First-principles data

## cubic bismuth oxide Bi13O20 (space group I23)
r2SCAN results
remark: the magnetic order is undecided
maximum atomic magnetic moment μ_max: 0.19 μB
net magnetization: 0.02 T
energy of the lowest non-ferromagnetic order relative to the ferromagnetic state: 0.0 meV per magnetic atom